Simulation summary

| compound | space group | functional | predicted 5d → 4f emission energy E_em of Eu²⁺ [eV] |
|---|---|---|---|
| trigonal strontium bromide | P-3m1 | an estimate of Eu²⁺'s light (r2SCAN+U ΔSCF and a learned potential's force constants, scaled to measurement) | 2.93 |
| rhombohedral K4Ca(CN2)3 | R-3m | an estimate of Eu²⁺'s light (r2SCAN+U ΔSCF and a learned potential's force constants, scaled to measurement) | 2.40 |
| hexagonal potassium hexafluorosilicate | P6_3mc | an estimate of Eu²⁺'s light (r2SCAN+U ΔSCF and a learned potential's force constants, scaled to measurement) | 3.56 |
| rhombohedral RbKSi2H6 | R-3m | r2SCAN+U ΔSCF estimate, scaled to measurement (by force constants at a structure that a learned potential relaxed and DFT didn't) | 2.24 |